First-principles data

1. AlGaNP (P3m1), under uniaxial strain of +3% in the [0001] direction: MACE-MPA-0+D3(BJ) (machine-learned potential) ΔE vs. the undeformed cell 7.167 meV/atom, longitudinal stress in uniaxial tension (+) or compression (−) 5.062 GPa
2. Se4Sn2Te2Zr (P3m1), (0001) in-plane biaxial strain of +0.75%: HSE06+D3(BJ) ΔE vs. the undeformed cell 0.865 meV/atom, avg. in-plane stress (+ = tension) 0.783 GPa
3. Cu3AsSe4 (I-42m), +3% shear strain between [110] and [001]: PET-MAD-S 1.6 (machine-learned potential) ΔE vs. the undeformed cell 2.327 meV/atom, shearing stress (τ) 1.096 GPa
4. hexagonal-diamond germanium, [0001], [11-20] shear strain component = +4.5%: MACE-MPA-0+D3(BJ) (machine-learned potential) ΔE vs. the undeformed cell 6.039 meV/atom, shearing stress (τ) 1.852 GPa